Calculations on a-Co-B-Fe (10 at.% B and 8 at.% Fe, balance Co) with DFT-r2SCAN (remark: a learned potential made the glass) yield a mass per unit volume of 8.521 g/cc, a mean number of nearest neighbours of 12.4, a bond length averaged over all bonds of 2.461 Å and a per-atom formation energy of 0.0742 eV/atom.
With r²SCAN+rVV10, we obtain for melt-quenched amorphous HfSiAlON (26 at.% Hf, 10.9 at.% Si, 1.9 at.% Al, 30.6 at.% O and 30.6 at.% N) (remark: a learned potential made the glass) a mass per unit volume of 7.843 g/cc, a Young's modulus E of 160 GPa, a mean coordination of the cations of 5.27, a bond length averaged over all bonds of 2.034 Å and a per-atom formation energy of -2.45 eV/atom.
Calculations on melt-quenched amorphous SiAlBON (26.5 at.% Si, 6.8 at.% Al, 4.5 at.% B, 46.6 at.% O and 15.5 at.% N) with r²SCAN+rVV10 (remark: a learned potential made the glass) yield a mass per unit volume of 2.515 g/cc, a Young's modulus E of 107 GPa, a mean coordination of the cations of 3.89, a bond length averaged over all bonds of 1.662 Å and a per-atom formation energy of -2.40 eV/atom.
With DFT-r2SCAN, we obtain for a-Fe-B-Y (16 at.% B and 8 at.% Y, balance Fe) (remark: a learned potential made the glass) a mass per unit volume of 6.917 g/cc, a mean number of nearest neighbours of 12.0, a bond length averaged over all bonds of 2.576 Å and a per-atom formation energy of 0.0479 eV/atom.
With r²SCAN+rVV10, we obtain for melt-quenched amorphous SiON (39.9 at.% Si, 20.4 at.% O and 39.6 at.% N) (remark: a learned potential made the glass) a mass per unit volume of 2.913 g/cc, a Young's modulus E of 205 GPa, a mean coordination of the cations of 4.00, a bond length averaged over all bonds of 1.712 Å and a per-atom formation energy of -1.62 eV/atom.
Calculations on amorphous Mo50B40Co5Si5 with DFT-r2SCAN (remark: a learned potential made the glass) yield a mass per unit volume of 8.242 g/cc, a mean number of nearest neighbours of 11.3, a bond length averaged over all bonds of 2.528 Å and a per-atom formation energy of -0.131 eV/atom.
Calculations on melt-quenched amorphous silicon aluminum boron oxide (Si0.66Al0.23B0.11O1.83) with r²SCAN+rVV10 (remark: a learned potential made the glass) yield a mass per unit volume of 2.299 g/cc, a Young's modulus E of 70.2 GPa, a mean coordination of the cations of 3.92, a bond length averaged over all bonds of 1.629 Å and a per-atom formation energy of -2.95 eV/atom.
With a learned potential, we obtain for amorphous Ga15S85 a density (d) of 2.359 g/cc, an atomic number density ρ_0 of 37.68 atoms/nm³ and a mean number of nearest neighbours per atom of 2.367.
With r²SCAN+rVV10, we obtain for amorphous Ti50Zr45Hf5 oxide (remark: a learned potential made the glass) a mass per unit volume of 4.976 g/cc, a Young's modulus E of 139 GPa, a mean coordination of the cations of 6.15, a bond length averaged over all bonds of 2.047 Å and a per-atom formation energy of -3.49 eV/atom.
Calculations on amorphous Mg65Si35 oxynitride with 40% N with a learned potential yield a density (d) of 2.869 g/cc, an atomic number density ρ_0 of 85.93 atoms/nm³ and an average cation CN of 4.474.
Calculations on melt-quenched amorphous Sb-S-As-Te (21 at.% S, 10 at.% As and 9 at.% Te, balance Sb) with r²SCAN+rVV10 (remark: a learned potential made the glass) yield a mass per unit volume of 5.507 g/cc, a Young's modulus E of 29.5 GPa, a mean number of nearest neighbours of 2.83, a bond length averaged over all bonds of 2.746 Å and a per-atom formation energy of 0.00981 eV/atom.
Calculations on a-W-B-Mo (31 at.% B and 12 at.% Mo, balance W) with DFT-r2SCAN (remark: a learned potential made the glass) yield a mass per unit volume of 15.21 g/cc, a mean number of nearest neighbours of 11.7, a bond length averaged over all bonds of 2.650 Å and a per-atom formation energy of 0.0721 eV/atom.
Calculations on melt-quenched amorphous lanthanum niobium zirconium oxide (La0.5Nb0.38Zr0.12O1.94) with r²SCAN+rVV10 (remark: a learned potential made the glass) yield a mass per unit volume of 5.632 g/cc, a Young's modulus E of 85.4 GPa, a mean coordination of the cations of 6.51, a bond length averaged over all bonds of 2.282 Å and a per-atom formation energy of -3.44 eV/atom.
Calculations on melt-quenched amorphous Se-S-P (23 at.% S and 15 at.% P, balance Se) with r²SCAN+rVV10 (remark: a learned potential made the glass) yield a mass per unit volume of 3.467 g/cc, a Young's modulus E of 12.3 GPa, a mean number of nearest neighbours of 2.16, a bond length averaged over all bonds of 2.264 Å and a per-atom formation energy of 0.0358 eV/atom.
With r²SCAN+rVV10, we obtain for melt-quenched amorphous lanthanum hafnium oxide (La0.6Hf0.4O1.7) (remark: a learned potential made the glass) a mass per unit volume of 7.320 g/cc, a Young's modulus E of 92.4 GPa, a mean coordination of the cations of 6.42, a bond length averaged over all bonds of 2.340 Å and a per-atom formation energy of -3.74 eV/atom.
With DFT-r2SCAN, we obtain for a-Fe-B-Ta (12 at.% B and 11 at.% Ta, balance Fe) (remark: a learned potential made the glass) a mass per unit volume of 9.026 g/cc, a mean number of nearest neighbours of 12.4, a bond length averaged over all bonds of 2.565 Å and a per-atom formation energy of 0.0748 eV/atom.
Calculations on amorphous As12Te50S38 with r²SCAN+rVV10 (remark: a learned potential made the glass) yield a mass per unit volume of 4.538 g/cc, a Young's modulus E of 16.2 GPa, a mean number of nearest neighbours of 2.24, a bond length averaged over all bonds of 2.530 Å and a per-atom formation energy of 0.0811 eV/atom.
With DFT-r2SCAN, we obtain for a-Zr-W-B-Mo (22 at.% W, 17 at.% B and 11 at.% Mo, balance Zr) (remark: a learned potential made the glass) a mass per unit volume of 9.078 g/cc, a mean number of nearest neighbours of 11.9, a bond length averaged over all bonds of 2.942 Å and a per-atom formation energy of 0.0346 eV/atom.
Calculations on amorphous Si95Li5 oxide with r²SCAN+rVV10 (remark: a learned potential made the glass) yield a mass per unit volume of 2.250 g/cc, a Young's modulus E of 67.4 GPa, a mean coordination of the cations of 3.98, a bond length averaged over all bonds of 1.636 Å and a per-atom formation energy of -2.95 eV/atom.
Calculations on amorphous Mo48B40W12 with DFT-r2SCAN (remark: a learned potential made the glass) yield a mass per unit volume of 10.04 g/cc, a mean number of nearest neighbours of 11.4, a bond length averaged over all bonds of 2.574 Å and a per-atom formation energy of -0.0712 eV/atom.
With r²SCAN+rVV10, we obtain for melt-quenched amorphous Hf-Al-O (cation ratio Hf:Al = 83:17) (remark: a learned potential made the glass) a mass per unit volume of 8.753 g/cc, a Young's modulus E of 169 GPa, a mean coordination of the cations of 6.17, a bond length averaged over all bonds of 2.068 Å and a per-atom formation energy of -3.66 eV/atom.
Calculations on a-Zr7Al2Cu with DFT-r2SCAN (remark: a learned potential made the glass) yield a mass per unit volume of 6.060 g/cc, a mean number of nearest neighbours of 12.1, a bond length averaged over all bonds of 3.082 Å and a per-atom formation energy of -0.120 eV/atom.
With r²SCAN+rVV10, we obtain for melt-quenched amorphous aluminum tantalum hafnium oxide (Al0.68Ta0.27Hf0.05O1.795) (remark: a learned potential made the glass) a mass per unit volume of 5.175 g/cc, a Young's modulus E of 135 GPa, a mean coordination of the cations of 4.93, a bond length averaged over all bonds of 1.879 Å and a per-atom formation energy of -3.17 eV/atom.
Calculations on melt-quenched amorphous silicon aluminum yttrium oxide (Si0.435Al0.405Y0.16O1.718) with a learned potential yield a density (d) of 2.966 g/cc, an atomic number density ρ_0 of 74.84 atoms/nm³ and an average cation CN of 4.505.
With DFT-r2SCAN, we obtain for a-Cu-Au-P (20 at.% Au and 5 at.% P, balance Cu) (remark: a learned potential made the glass) a mass per unit volume of 11.20 g/cc, a mean number of nearest neighbours of 11.8, a bond length averaged over all bonds of 2.608 Å and a per-atom formation energy of 0.0368 eV/atom.
With r²SCAN+rVV10, we obtain for melt-quenched amorphous S-Te-As-Ge (43 at.% Te, 7 at.% As and 7 at.% Ge, balance S) (remark: a learned potential made the glass) a mass per unit volume of 4.260 g/cc, a Young's modulus E of 17.2 GPa, a mean number of nearest neighbours of 2.27, a bond length averaged over all bonds of 2.457 Å and a per-atom formation energy of 0.0117 eV/atom.
With r²SCAN+rVV10, we obtain for amorphous Ti88Zr12 oxide (remark: a learned potential made the glass) a mass per unit volume of 4.102 g/cc, a Young's modulus E of 133 GPa, a mean coordination of the cations of 5.77, a bond length averaged over all bonds of 1.972 Å and a per-atom formation energy of -3.34 eV/atom.
Calculations on melt-quenched amorphous lead bismuth tellurium oxide (Pb0.5Bi0.05Te0.45O1.475) with r²SCAN+rVV10 (remark: a learned potential made the glass) yield a mass per unit volume of 7.011 g/cc, a Young's modulus E of 28.7 GPa, a mean coordination of the cations of 4.44, a bond length averaged over all bonds of 2.255 Å and a per-atom formation energy of -1.22 eV/atom.
With r²SCAN+rVV10, we obtain for melt-quenched amorphous silicon boron zinc aluminum oxide (Si0.5B0.22Zn0.18Al0.1O1.66) (remark: a learned potential made the glass) a mass per unit volume of 2.580 g/cc, a Young's modulus E of 56.0 GPa, a mean coordination of the cations of 3.77, a bond length averaged over all bonds of 1.660 Å and a per-atom formation energy of -2.69 eV/atom.
With r²SCAN+rVV10, we obtain for melt-quenched amorphous zinc silicon tungsten oxide (Zn0.52Si0.3W0.18O1.66) (remark: a learned potential made the glass) a mass per unit volume of 4.760 g/cc, a Young's modulus E of 63.0 GPa, a mean coordination of the cations of 4.32, a bond length averaged over all bonds of 1.850 Å and a per-atom formation energy of -2.22 eV/atom.
Calculations on melt-quenched amorphous AlSiYON (20.6 at.% Al, 11.5 at.% Si, 9.1 at.% Y, 41.1 at.% O and 17.6 at.% N) with r²SCAN+rVV10 (remark: a learned potential made the glass) yield a mass per unit volume of 3.641 g/cc, a Young's modulus E of 152 GPa, a mean coordination of the cations of 4.72, a bond length averaged over all bonds of 1.955 Å and a per-atom formation energy of -2.70 eV/atom.
With DFT-r2SCAN, we obtain for a-Co-Fe-B-Ta (36 at.% Fe, 20 at.% B and 8 at.% Ta, balance Co) (remark: a learned potential made the glass) a mass per unit volume of 8.998 g/cc, a mean number of nearest neighbours of 12.1, a bond length averaged over all bonds of 2.475 Å and a per-atom formation energy of -0.00605 eV/atom.